Computed values

DD-PBE0 on HSE06 geometries run on 3C-carborundum, Pt substituting for Si, 3C polytype, charge -1, spin 3/2, about Td symmetry, nucleus: C with 4 Si at 1.89 Å, 5.66 Å from the atom with the most spin, mean of 12 alike finished: isotropic HFCC for ¹³C = 0.58 MHz, anisotropic ¹³C HFC A_aniso (A∥ = A_iso + 2A_aniso) = 0.12 MHz, net spin within the atom's Voronoi cell = 0.001 electrons
DD-PBE0 on HSE06 geometries run on cubic diamond (carbon), substitutional Sc atom, charge 0, spin 1/2, about Cs symmetry, nucleus: C with 3 C at 1.46 to 1.51 Å and 1 Sc at 1.86 Å, with the most spin, mean of 2 alike finished: isotropic HFCC for ¹³C = 39.7 MHz, anisotropic ¹³C HFC A_aniso (A∥ = A_iso + 2A_aniso) = 38.9 MHz, net spin within the atom's Voronoi cell = 0.301 electrons